Calculated properties

| formula | symmetry | case | theory | net magnetic moment μ [μB/atom] |
|---|---|---|---|---|
| GdLaRu4Si4 | Cmmm | -0.5% biaxial strain in the (010) plane | r2SCAN | 0.72 |
| Co₂Fe₃Mn | P3̄m1, No. 164 | (101̄0)-plane biaxial strain: +1% | PBEsol | 2.13 |
| CdCl2-type Cl₂Co | - | - | vdW-DF-C09 | 1.00 |
| As₂BeCe₂Te | P6̄m2, No. 187 | - | RPBE+D3 | 0.33 |